Simulation summary

LiNbO3-type ZnSnO3 (space group R3c)
functional: DFT-r2SCAN
gravimetric heat capacity at constant volume (298 K): 0.417 J g⁻¹ K⁻¹

HoMnO3 (space group Pnma)
functional: r2SCAN+U
gravimetric heat capacity at constant volume (298 K): 0.365 J g⁻¹ K⁻¹

SrLa2Se4 (space group I-42d)
functional: r2SCAN+rVV10
gravimetric heat capacity at constant volume (298 K): 0.248 J g⁻¹ K⁻¹

La₅InS₈ (space group No. 82)
functional: DFT-r2SCAN
gravimetric heat capacity at constant volume (298 K): 0.310 J g⁻¹ K⁻¹

TaO₂I (space group No. 63)
functional: r2SCAN+rVV10
gravimetric heat capacity at constant volume (298 K): 0.240 J g⁻¹ K⁻¹

Cu2Ga2TeS3 (space group C2)
functional: DFT-r2SCAN
gravimetric heat capacity at constant volume (298 K): 0.374 J g⁻¹ K⁻¹

BaMnH₉ (space group No. 194)
functional: DFT-r2SCAN
gravimetric heat capacity at constant volume (298 K): 0.573 J g⁻¹ K⁻¹

Ca₃Ga₂P₄ (space group No. 15)
functional: DFT-r2SCAN
gravimetric heat capacity at constant volume (298 K): 0.534 J g⁻¹ K⁻¹